surface reaction cyclo[CH(O)CHCHCHCH](ads) → cyclo[CCHCH(O)CHCH](ads) + H(ads) on Mo(321) by harmonic transition-state theory on rev-vdW-DF2 (remark: this method missed its lab check on barriers) -> 200 °C forward rate constant, log10(k/s⁻¹) 6.0, 300 °C forward rate constant, log10(k/s⁻¹) 7.3, 400 °C forward rate constant, log10(k/s⁻¹) 8.2, log10 of the reverse rate coefficient in s⁻¹ per surface site at 300 °C, for unit coverages of the reacting species 4.6
ligand-loss step on Al/Rh-terminated RhAl(110) (Rh(CH3C(CH2)CH3)(CO)2* → Rh(CO)2* + CH3C(CH2)CH3*) by harmonic transition-state theory on rev-vdW-DF2 (remark: this method missed its lab check on barriers) -> 200 °C forward rate constant, log10(k/s⁻¹) 7.6, 300 °C forward rate constant, log10(k/s⁻¹) 8.8, 400 °C forward rate constant, log10(k/s⁻¹) 9.6, log10 of the reverse rate coefficient in s⁻¹ per surface site at 300 °C, for unit coverages of the reacting species 9.7
reaction Ti(CH3CH(CH3)O)3(NH2)* → Ti(CH3CH(CH3)O)3(NH)* + H* on N/Ti-terminated TiN(100) by harmonic transition-state theory on rev-vdW-DF2 (remark: this method missed its lab check on barriers) -> 200 °C forward rate constant, log10(k/s⁻¹) -0.4, 300 °C forward rate constant, log10(k/s⁻¹) 1.9, 400 °C forward rate constant, log10(k/s⁻¹) 3.6, log10 of the reverse rate coefficient in s⁻¹ per surface site at 300 °C, for unit coverages of the reacting species 8.0
surface reaction CCHCC_ads → CHC_ads + C2_ads at the Al/Co-terminated (110) surface of CoAl by harmonic transition-state theory on RPBE//rev-vdW-DF2 -> 200 °C forward rate constant, log10(k/s⁻¹) -1.2, 300 °C forward rate constant, log10(k/s⁻¹) 1.2, 400 °C forward rate constant, log10(k/s⁻¹) 2.8